Within DFT-r2SCAN, CaMgSe2 (space group P4/mmm) is found to have a Pugh's ductility index (B/G) of 1.47, a speed of sound (longitudinal) of 5.29 km/s, a shear sound velocity of 3.16 km/s, a mean sound velocity v_m of 3.50 km/s, a Debye temperature θ_D of 363 K and a minimum lattice contribution to the thermal conductivity of 0.79 W/(m K).

Within DFT-r2SCAN, Zr2AgIn (space group I4/mmm) (remark: metallic, and in good metals electrons carry most of the heat) is found to have a Pugh's ductility index (B/G) of 2.05, a speed of sound (longitudinal) of 4.50 km/s, a shear sound velocity of 2.45 km/s, a mean sound velocity v_m of 2.73 km/s, a Debye temperature θ_D of 294 K and a minimum lattice contribution to the thermal conductivity of 0.69 W/(m K).